Simulation summary

Formula & Symmetry & Functional & Remark & GH [GPa] & Isotropic Young's modulus in the Voigt–Reuss–Hill (VRH) scheme [GPa] & Single-crystal elastic constant C11 [GPa] & Single-crystal elastic constant C12 [GPa] & Single-crystal elastic constant C13 [GPa] & Single-crystal elastic constant C33 [GPa] \\
\hline
Ba2SrZr3O9 & P3m1 & rigid-ion Morse (force field) & doubtful & 102.6 & 258.7 & 310.6 & 103.9 & 127.7 & 285.2 \\